First-principles data

- InGaZnO4 (P2/m), Al on Ga's site next to a vacancy of O, with its cations ordered, on the O site with 1 Ga + 3 In neighbours at a mean 2.15 Å, net spin 1 μB at charge +1 and 0 μB at charge 0, in a metastable form at charge 0: HSE06 hybrid DFT (remark: one charge is never the lowest (negative U); the pair isn't bound at some charges; such energies were too low in their lab check) vertical optical transition energy for electron ionization at q = 0 1.15 eV, vertical emission energy for radiative capture of a hole by the defect in charge state 0 1.87 eV
- intermediate in the gas-phase exchange of ligands between InCl$_3$ and AlI$_3$ to give InCl$_2$I and AlClI$_2$, singlet, with both the old and the new bonds: ωB97X-D3(BJ) entropy relative to the separated reactants at 298 K and 1 bar -161.9 J/(mol K), Hirshfeld charge of the first reactant fragment -0.04 e